With DFT (r2SCAN), we obtain for La4Rh in I4_1/amd, #141 a shear modulus of 16.0 GPa, a Young modulus of 41.5 GPa, a ν of 0.30, a ρ of 6.26 g cm⁻³, a bulk modulus under hydrostatic loading of 33.7 GPa and an elastic anisotropy index Aᵁ of 0.03. Calculations on Hf2ON2 in C2/m with DFT (r2SCAN) yield a number of 5d electrons per hafnium atom in filled states of 1.9, a mean energy of the filled hafnium 5d states measured from the valence band edge of -3.34 eV, a number of 2p electrons per oxygen atom in filled states of 4.9, a mean energy of the filled oxygen 2p states measured from the valence band edge of -3.78 eV, a number of 2p electrons per nitrogen atom in filled states of 4.2 and a mean energy of the filled nitrogen 2p states measured from the valence band edge of -2.28 eV. With r2SCAN+rVV10, we obtain for Cs3SnS3 in C2/c, #15 an average QTAIM atomic volume of Cs of 38.1 Å³, an average QTAIM atomic volume of Sn of 21.5 Å³ and an average QTAIM atomic volume of S of 37.4 Å³. Calculations on Na2BiSnBr8 in P2/m, #10 with r2SCAN+rVV10 yield a me* (5° from [101]) of 1.1 m_0, a b-axis electron effective mass of 8.2 m_0 and a me* (8° from [10−1]) of 11 m_0.